Relaxed structures from a DFT study of interstitial Na at the perfect basal screw dislocation in GaN (P63mc)

They can include metastable forms and reference structures, such as a clean host or a free molecule. Learned potentials proposed many of the starting structures, and made any amorphous part.

The defect in the dipole's cell (Ga288N288Na, charge -3), relaxed in r2SCAN:
577
Lattice="16.6421 -15.5336 1.5917 16.5744 15.5336 -1.592 0 0 12.7345" pbc="T T T"
N 23.269 7.445 -0.721
Ga 10.371 8.055 -0.59
N 21.434 4.873 -0.464
N 12.215 7.434 -0.458
Ga 21.434 8.09 -0.545
N 21.435 10.043 -0.508
Ga 12.217 5.487 -0.416
Ga 17.737 5.507 -0.36
N 17.736 7.457 -0.426
Ga 15.897 8.089 -0.4
N 15.903 10.037 -0.382
Ga 12.218 10.655 -0.445
Ga 17.74 10.679 -0.393
N 15.901 4.863 -0.332
N 17.741 12.629 -0.308
Ga 15.903 13.264 -0.263
N 12.2 2.257 -0.202
N 17.723 2.274 -0.203
Ga 15.89 2.913 -0.184
Ga 17.757 0.329 0.049
N 15.927 -0.319 0.096
N 21.543 -0.32 0.134
Ga 12.227 0.313 0.155
N 3.86 2.274 0.22
Ga 29.762 2.912 0.231
Ga 15.928 -2.27 0.273
N 12.24 -2.924 0.369
Ga 21.494 -2.284 0.409
N 10.422 -0.329 0.359
N 26.071 2.242 0.407
Ga 10.407 -2.271 0.516
N 10.403 -5.501 0.637
Ga 7.607 2.897 0.571
N 7.61 4.848 0.631
Ga 26.061 5.489 0.614
Ga 23.313 -4.885 0.724
Ga 23.385 0.223 0.693
N 23.298 -2.955 0.774
Ga 24.204 8.087 0.848
Ga 6.7 -4.85 0.918
Ga 24.254 2.895 0.895
N 24.228 4.852 0.917
N 27.031 -5.539 1.009
N 6.688 -2.897 0.952
Ga 9.441 5.476 0.981
N 9.433 7.425 0.985
Ga 20.502 5.505 1.126
N 20.498 7.458 1.058
Ga 13.133 8.08 1.142
Ga 20.505 10.68 1.101
Ga 4.855 -2.271 1.173
Ga 27.042 -2.291 1.165
N 9.392 2.242 1.242
N 13.142 4.854 1.197
N 18.66 4.872 1.234
Ga 14.974 5.5 1.246
N 14.975 7.449 1.191
Ga 18.661 8.093 1.158
N 13.142 10.026 1.153
N 18.665 10.043 1.187
Ga 14.976 10.673 1.214
N 28.881 -2.935 1.268
Ga 6.643 0.351 1.314
N 20.467 2.269 1.276
N 14.983 12.62 1.314
Ga 18.662 13.268 1.291
N 27.138 -0.355 1.448
N 4.836 -0.322 1.399
N 14.957 2.267 1.418
Ga 13.125 2.907 1.379
Ga 18.647 2.92 1.364
N 32.557 -0.321 1.509
Ga 1.162 0.329 1.508
Ga 28.912 0.315 1.524
Ga 20.514 0.333 1.631
N 18.682 -0.318 1.661
Ga 14.976 0.319 1.661
N 15.023 -13.262 1.753
Ga 18.681 -12.613 1.767
N 13.159 -0.329 1.757
N 28.846 2.267 1.821
N 18.695 -10.662 1.921
Ga 15.017 -10.032 1.929
N 14.999 -2.916 1.877
Ga 13.162 -2.276 1.932
Ga 18.692 -2.27 1.878
Ga 9.438 0.314 1.945
Ga 4.795 2.926 1.852
N 13.185 -10.672 1.994
Ga 20.533 -10.025 2.011
N 15.009 -8.082 1.991
Ga 18.694 -7.442 2.011
N 18.695 -5.494 1.99
Ga 15.005 -4.863 1.979
N 20.523 -2.907 1.996
N 6.587 2.239 2.036
Ga 27.008 2.902 1.981
N 20.53 -8.079 2.107
Ga 13.168 -7.451 2.055
N 13.169 -5.503 2.061
Ga 20.538 -4.857 2.074
N 9.46 -2.91 2.149
N 9.468 -8.089 2.22
Ga 9.471 -4.858 2.24
N 27.003 4.855 2.173
Ga 6.663 5.485 2.215
Ga 24.239 -7.464 2.341
N 24.25 -5.517 2.338
N 24.344 -0.378 2.326
Ga 24.266 -2.308 2.373
N 7.634 -5.493 2.486
Ga 7.638 -2.257 2.532
Ga 23.269 5.501 2.504
N 23.265 7.454 2.455
Ga 26.09 -4.885 2.58
N 23.19 2.205 2.605
N 10.385 4.844 2.61
Ga 10.364 8.073 2.592
Ga 21.429 8.096 2.632
N 26.091 -2.944 2.709
N 7.686 -0.318 2.749
N 21.426 4.875 2.718
N 12.208 7.442 2.727
N 21.435 10.046 2.674
Ga 12.208 10.664 2.739
N 3.922 -2.903 2.765
Ga 10.371 2.899 2.831
Ga 21.399 2.919 2.829
N 15.893 4.866 2.848
Ga 12.214 5.493 2.768
Ga 17.728 5.51 2.817
N 17.733 7.459 2.755
Ga 15.893 8.091 2.783
N 15.901 10.04 2.801
Ga 17.738 10.681 2.788
Ga 29.785 -2.276 2.886
N 17.738 12.63 2.874
Ga 15.9 13.266 2.92
Ga 3.907 0.34 3.043
Ga 26.08 0.299 2.991
N 12.201 2.257 2.983
N 17.697 2.275 2.968
Ga 15.871 2.916 2.994
N 2.085 -0.317 3.073
N 29.82 -0.331 3.098
Ga 31.631 0.322 3.123
Ga 17.698 0.327 3.2
N 17.766 -13.258 3.342
N 15.883 -0.325 3.264
N 21.417 -0.326 3.298
Ga 12.229 0.312 3.338
Ga 15.935 -12.618 3.359
N 3.862 2.275 3.406
Ga 29.754 2.91 3.42
N 15.939 -10.668 3.511
Ga 17.774 -10.027 3.52
N 17.75 -2.915 3.469
Ga 15.916 -2.274 3.452
N 10.423 -0.329 3.543
N 21.46 -10.657 3.606
Ga 12.257 -10.037 3.608
N 17.769 -8.079 3.596
Ga 15.929 -7.446 3.584
N 15.927 -5.498 3.574
Ga 17.766 -4.861 3.569
N 12.241 -2.923 3.552
Ga 21.452 -2.281 3.599
Ga 23.209 0.365 3.576
N 26.011 2.253 3.556
N 12.242 -8.085 3.655
Ga 21.465 -7.45 3.714
N 21.466 -5.504 3.684
Ga 12.242 -4.868 3.658
Ga 10.408 -2.27 3.699
Ga 10.401 -7.449 3.796
N 10.403 -5.498 3.819
Ga 7.608 2.899 3.755
N 7.61 4.849 3.815
Ga 26.057 5.502 3.79
N 23.3 -8.096 3.909
Ga 23.304 -4.86 3.903
N 23.277 -2.914 3.931
Ga 24.201 8.09 4.03
Ga 6.7 -4.848 4.101
N 6.689 -2.895 4.136
Ga 24.208 2.949 4.051
N 24.22 4.889 4.075
N 27.015 -5.513 4.188
Ga 9.439 5.484 4.163
N 9.427 7.435 4.165
N 20.492 7.471 4.235
Ga 27.016 -2.272 4.346
Ga 20.482 5.525 4.301
Ga 13.131 8.085 4.325
Ga 18.655 8.099 4.34
N 13.139 10.032 4.331
Ga 20.503 10.682 4.284
N 28.854 -2.923 4.448
Ga 4.856 -2.27 4.357
N 9.393 2.243 4.426
N 20.414 2.28 4.446
N 13.141 4.855 4.38
N 18.644 4.881 4.413
Ga 14.973 5.502 4.431
N 14.973 7.452 4.374
N 18.662 10.047 4.369
Ga 14.973 10.676 4.395
Ga 6.646 0.351 4.498
Ga 18.604 2.931 4.539
N 14.976 12.624 4.493
Ga 18.662 13.269 4.473
N 4.84 -0.322 4.583
N 27.038 -0.33 4.569
N 14.958 2.268 4.607
Ga 13.125 2.908 4.565
N 32.552 -0.32 4.692
Ga 1.158 0.33 4.692
Ga 28.847 0.313 4.687
N 18.558 -0.333 4.81
Ga 14.976 0.318 4.85
Ga 20.35 0.333 4.752
N 15.016 -13.262 4.94
N 13.158 -0.328 4.945
Ga 18.684 -12.611 4.954
N 28.807 2.266 4.996
Ga 4.797 2.926 5.036
N 18.697 -10.66 5.108
Ga 15.016 -10.033 5.116
N 14.998 -2.915 5.064
Ga 13.162 -2.275 5.117
Ga 18.668 -2.277 5.056
Ga 9.441 0.314 5.13
N 13.183 -10.673 5.181
Ga 20.535 -10.02 5.198
N 15.008 -8.083 5.177
Ga 13.166 -7.451 5.241
Ga 18.691 -7.445 5.197
N 13.168 -5.502 5.246
N 18.685 -5.5 5.175
Ga 15.004 -4.863 5.164
N 20.496 -2.937 5.166
N 6.589 2.239 5.22
Ga 26.966 2.897 5.151
N 20.532 -8.072 5.295
Ga 20.529 -4.871 5.255
N 9.462 -2.909 5.333
N 24.289 -0.315 5.268
N 26.987 4.85 5.35
N 9.467 -8.08 5.401
Ga 9.471 -4.857 5.424
Ga 6.663 5.489 5.397
Ga 24.233 -7.443 5.526
N 24.237 -5.487 5.522
Ga 24.231 -2.238 5.54
N 23.261 7.461 5.637
N 7.634 -5.49 5.669
Ga 7.639 -2.257 5.717
N 23.152 2.383 5.665
Ga 23.258 5.508 5.683
Ga 26.076 -4.856 5.765
N 10.385 4.846 5.791
Ga 10.365 8.073 5.768
Ga 21.425 8.098 5.816
N 3.922 -2.902 5.948
N 26.061 -2.909 5.891
N 7.688 -0.318 5.934
N 21.399 4.919 5.894
N 12.208 7.442 5.908
N 17.734 7.463 5.94
N 21.432 10.049 5.858
Ga 12.207 10.671 5.919
Ga 10.372 2.901 6.015
Ga 21.345 2.979 5.979
N 15.894 4.866 6.033
Ga 12.215 5.493 5.952
Ga 17.728 5.514 6.006
Ga 15.894 8.093 5.966
N 15.901 10.041 5.981
Ga 17.737 10.683 5.972
Ga 29.776 -2.271 6.064
N 17.737 12.632 6.055
Ga 15.899 13.267 6.097
Ga 3.908 0.34 6.225
Ga 25.997 0.317 6.157
N 12.202 2.258 6.169
N 17.704 2.277 6.167
Ga 15.875 2.916 6.185
N 21.186 -0.37 6.315
N 2.086 -0.316 6.253
N 29.79 -0.324 6.253
Ga 31.61 0.322 6.295
Ga 22.942 0.492 6.318
Ga 17.7 0.326 6.406
N 17.762 -13.257 6.526
Ga 15.931 -12.618 6.544
N 15.882 -0.323 6.462
Ga 12.232 0.313 6.527
Ga 15.915 -2.271 6.641
N 3.862 2.275 6.588
Ga 29.734 2.907 6.595
N 15.938 -10.669 6.696
Ga 17.773 -10.026 6.706
N 12.243 -2.921 6.739
N 17.75 -2.91 6.664
N 10.426 -0.329 6.729
N 25.969 2.256 6.735
N 21.462 -10.657 6.79
Ga 12.246 -10.04 6.79
N 12.238 -8.087 6.839
N 17.767 -8.078 6.783
Ga 15.928 -7.445 6.769
N 15.927 -5.496 6.76
Ga 12.242 -4.867 6.843
Ga 17.766 -4.857 6.756
Ga 21.429 -2.264 6.753
Ga 21.469 -7.433 6.901
N 21.473 -5.481 6.873
Ga 10.409 -2.271 6.885
Ga 7.608 2.898 6.937
Ga 10.398 -7.447 6.981
N 10.403 -5.497 7.004
N 7.61 4.849 6.996
Ga 26.046 5.497 6.973
N 23.3 -8.092 7.089
Ga 23.309 -4.806 7.093
N 23.287 -2.834 7.136
Ga 24.167 2.947 7.216
Ga 24.198 8.084 7.216
Ga 6.699 -4.849 7.286
N 6.689 -2.896 7.319
N 24.208 4.895 7.25
Ga 9.439 5.483 7.344
N 9.429 7.434 7.345
N 27.018 -5.515 7.355
N 20.493 7.479 7.425
Ga 4.855 -2.271 7.54
Ga 27.009 -2.259 7.534
Ga 20.485 5.535 7.5
Ga 13.134 8.082 7.506
Ga 18.655 8.102 7.526
N 13.144 10.028 7.508
Ga 20.503 10.68 7.47
N 28.855 -2.917 7.626
N 9.392 2.242 7.609
N 20.457 2.29 7.637
N 13.145 4.853 7.563
N 18.651 4.88 7.599
Ga 14.977 5.501 7.617
N 14.976 7.451 7.558
N 18.661 10.05 7.553
Ga 14.976 10.676 7.577
N 27.015 -0.316 7.729
Ga 6.645 0.351 7.682
Ga 18.633 2.928 7.732
N 14.985 12.623 7.674
Ga 18.661 13.268 7.655
N 4.839 -0.322 7.766
N 14.964 2.269 7.798
Ga 13.129 2.906 7.751
N 32.548 -0.318 7.86
Ga 1.155 0.33 7.869
Ga 20.42 0.329 7.941
Ga 28.833 0.314 7.855
N 18.605 -0.319 8.02
Ga 14.984 0.32 8.047
N 15 -13.261 8.118
Ga 18.684 -12.61 8.137
N 13.165 -0.327 8.135
Ga 18.677 -2.266 8.245
N 28.797 2.266 8.175
Ga 4.796 2.926 8.219
N 18.697 -10.66 8.291
Ga 15.009 -10.033 8.298
Ga 15.004 -4.861 8.35
N 15.001 -2.912 8.254
Ga 13.164 -2.275 8.304
Ga 9.441 0.314 8.314
Ga 26.948 2.886 8.337
N 13.175 -10.676 8.361
Ga 20.535 -10.019 8.379
N 15.005 -8.083 8.361
Ga 13.163 -7.452 8.424
Ga 18.694 -7.438 8.38
N 13.168 -5.503 8.43
N 18.692 -5.49 8.359
Ga 20.535 -4.849 8.443
N 20.512 -2.903 8.361
N 6.588 2.239 8.402
N 20.532 -8.071 8.474
N 9.461 -2.91 8.518
Ga 23.146 0.522 8.541
N 26.979 4.846 8.53
N 9.465 -8.082 8.584
Ga 9.469 -4.858 8.609
Ga 6.663 5.487 8.578
Ga 24.234 -7.444 8.702
N 24.244 -5.489 8.697
Ga 24.308 -2.272 8.835
N 23.267 7.447 8.827
N 7.632 -5.493 8.854
Ga 7.638 -2.258 8.901
N 23.238 2.433 8.946
Ga 23.275 5.484 8.883
Ga 26.1 -4.888 8.95
N 10.387 4.844 8.973
Ga 10.373 8.054 8.953
Ga 21.432 8.092 9.006
N 21.434 10.045 9.043
N 26.131 -2.968 9.089
N 3.921 -2.902 9.132
N 7.687 -0.318 9.118
N 21.414 4.908 9.082
Ga 12.219 5.487 9.135
N 12.217 7.434 9.092
N 17.737 7.46 9.126
Ga 12.222 10.657 9.104
Ga 29.785 -2.272 9.242
N 24.501 -0.475 9.232
Ga 10.372 2.899 9.197
Ga 21.4 2.96 9.184
N 15.901 4.864 9.219
Ga 17.736 5.51 9.194
Ga 15.896 8.09 9.151
N 15.901 10.039 9.165
Ga 17.738 10.682 9.157
N 17.739 12.631 9.241
Ga 15.9 13.266 9.282
N 2.081 -0.316 9.433
N 29.805 -0.323 9.417
Ga 3.905 0.339 9.407
N 12.202 2.257 9.353
N 17.724 2.279 9.359
Ga 15.89 2.915 9.372
N 21.418 -0.288 9.541
Ga 26.139 0.295 9.477
Ga 31.621 0.323 9.468
Ga 17.739 0.332 9.606
N 17.759 -13.258 9.705
Ga 15.926 -12.618 9.72
N 15.914 -0.319 9.656
Ga 12.232 0.313 9.712
Ga 15.924 -2.269 9.828
N 3.86 2.274 9.77
Ga 29.739 2.909 9.77
N 15.937 -10.668 9.875
Ga 17.772 -10.024 9.887
N 15.931 -5.494 9.944
Ga 17.77 -4.852 9.941
N 12.242 -2.922 9.923
N 17.761 -2.901 9.854
Ga 21.489 -2.237 9.929
N 10.426 -0.329 9.913
N 21.461 -10.657 9.972
Ga 12.238 -10.044 9.972
N 12.236 -8.089 10.022
N 17.77 -8.074 9.965
Ga 15.929 -7.444 9.951
Ga 12.24 -4.868 10.026
N 26.043 2.254 9.964
Ga 21.464 -7.443 10.083
N 21.465 -5.496 10.054
Ga 10.408 -2.272 10.068
Ga 7.607 2.897 10.12
Ga 10.396 -7.45 10.164
N 10.402 -5.499 10.188
N 7.609 4.848 10.18
Ga 26.055 5.488 10.164
N 23.3 -8.095 10.269
Ga 23.308 -4.859 10.284
N 23.288 -2.927 10.356
Ga 24.202 8.08 10.401
N 27.037 -5.543 10.543
Ga 6.7 -4.851 10.47
N 6.688 -2.897 10.503
Ga 24.235 2.904 10.487
N 24.226 4.871 10.466
Ga 9.442 5.475 10.53
N 9.436 7.423 10.533
N 20.499 7.466 10.613
Ga 4.854 -2.272 10.724
Ga 27.056 -2.291 10.723
N 13.146 4.851 10.748
Ga 20.502 5.516 10.69
N 14.979 7.448 10.742
Ga 13.136 8.076 10.692
Ga 18.661 8.096 10.711
N 13.147 10.022 10.7
N 18.663 10.045 10.737
Ga 20.505 10.679 10.654
N 28.895 -2.936 10.814
N 9.391 2.242 10.791
N 20.49 2.288 10.833
N 18.663 4.875 10.787
Ga 14.979 5.499 10.8
Ga 14.979 10.672 10.764
Ga 18.661 13.268 10.841
N 4.836 -0.323 10.949
Na 23.172 0.276 10.935
Ga 6.642 0.351 10.865
Ga 13.131 2.905 10.933
Ga 18.658 2.925 10.923
N 14.993 12.619 10.864
N 27.165 -0.356 10.976
N 32.547 -0.318 11.044
N 14.966 2.268 10.978
Ga 1.156 0.329 11.052
Ga 20.511 0.348 11.14
Ga 28.927 0.316 11.06
N 18.695 -0.312 11.218
Ga 14.991 0.32 11.229
N 15.005 -13.261 11.297
Ga 18.681 -12.612 11.317
N 13.17 -0.327 11.317
N 15.002 -2.912 11.435
Ga 18.701 -2.266 11.431
N 28.845 2.267 11.37
Ga 4.795 2.924 11.402
N 13.175 -10.674 11.54
N 18.695 -10.662 11.472
Ga 15.01 -10.033 11.478
N 15.007 -8.082 11.542
N 18.7 -5.484 11.542
Ga 15.006 -4.861 11.532
N 20.537 -2.881 11.543
Ga 13.165 -2.275 11.487
Ga 9.437 0.314 11.495
Ga 27.004 2.895 11.536
Ga 20.533 -10.023 11.562
Ga 13.165 -7.453 11.605
Ga 18.696 -7.435 11.562
N 13.169 -5.503 11.612
Ga 20.544 -4.84 11.622
N 6.587 2.239 11.586
N 20.531 -8.078 11.657
N 9.459 -2.911 11.701
N 26.998 4.851 11.723
N 9.468 -8.088 11.77
Ga 9.469 -4.86 11.793
Ga 6.662 5.482 11.764
Ga 24.24 -7.467 11.887
N 24.258 -5.522 11.885
N 7.632 -5.497 12.038
Ga 24.335 -2.324 11.98
Ga 26.112 -4.916 12.13
Ga 7.637 -2.258 12.084
Ga 23.28 5.484 12.07
N 23.251 2.246 12.17
N 10.386 4.842 12.16
N 26.155 -3.002 12.264
N 3.921 -2.904 12.316
N 24.595 -0.515 12.274
N 7.685 -0.319 12.3
Ga 29.795 -2.279 12.436
Ga 10.37 2.898 12.38
Ga 21.454 2.906 12.389
N 2.081 -0.317 12.619
N 29.835 -0.331 12.64
Ga 3.904 0.339 12.592
Ga 26.213 0.272 12.607
Ga 31.642 0.322 12.669
N 17.761 -13.259 12.888
Ga 15.929 -12.618 12.902
N 17.765 -2.903 13.029
N 15.937 -10.668 13.057
Ga 17.773 -10.025 13.069
N 17.77 -8.076 13.146
Ga 15.931 -7.444 13.133
N 15.933 -5.495 13.125
Ga 17.772 -4.853 13.123
N 21.46 -10.66 13.155
Ga 12.253 -10.039 13.158
N 12.241 -8.086 13.206
N 21.465 -5.5 13.235
Ga 12.241 -4.869 13.208
Ga 10.399 -7.453 13.348
Ga 21.463 -7.448 13.264
N 23.299 -8.1 13.457
